ZrVC2 [R-3m], (11-20) surface, 4.7 Å film
functional: r2SCAN meta-GGA
average nearest-neighbor distance ⟨dNN⟩: 2.078 Å
slab thickness d between the centres of the outermost atoms: 3.134 Å
minimum distance between any two atoms: 2.009 Å